r²SCAN+rVV10 gives Cs<sub>2</sub>TcBr<sub>2</sub>Cl<sub>4</sub> in C2/m an E<sub>hull</sub> of 30 meV per atom, a cohesive energy of 3.45 eV/atom and a mass density of 4.06 g/cm³. r2SCAN meta-GGA predicts that intermetallic Li<sub>8</sub>Pb<sub>3</sub> in R-3m has an incompressibility of 27 GPa.